DFT results

Rb₂GeIr₃O₁₂ (space group R3̄m) by DFT-HSE06 -> calculated E_g 0.00 eV
MoCrGaTe₄ (space group Cm) by r2SCAN+rVV10 -> formation energy per atom -0.31 eV/atom
ZnBa₃P₃ (space group Cmce), spin polarisation off by DFT-r2SCAN -> formation energy per atom -1.05 eV/atom
Ni₄Sr₈O₁₅ (space group C2/m) by DFT-r2SCAN -> DOS at the Fermi level 0.162 per eV per atom
Cu2MoO4F2 (space group Pbcn) by DFT-r2SCAN -> volume 10.9 Å³ per atom
Y₂GeTe₄ (space group P2/c) by r2SCAN+rVV10 -> formation energy per atom -1.15 eV/atom
CaBiPO₄Cl₂ (space group P1̄) by r2SCAN+rVV10 -> volumetric mass density 4.26 g/cc, ΔE vs. competing phases 62 meV atom⁻¹, E_coh per atom 4.82 eV/atom
Mn₂LaN₂ (space group P3̄m1) by DFT-r2SCAN -> formation energy per atom -0.80 eV/atom
L12 Ni3Pd (space group Pm-3m) by DFT-PBEsol -> volumetric mass density 10.17 g/cc, DOS at the Fermi level 1.67 per eV per atom
SnBaSb₂S₆ (space group C2/c) by DFT-r2SCAN -> calculated E_g 1.50 eV
NiMn₂As₂ (space group P4̄m2) by DFT-r2SCAN -> bulk modulus B_0 93 GPa
CuBi₂YO₆ (space group P2/m), spin polarisation off by r2SCAN+rVV10 -> calculated E_g 0.63 eV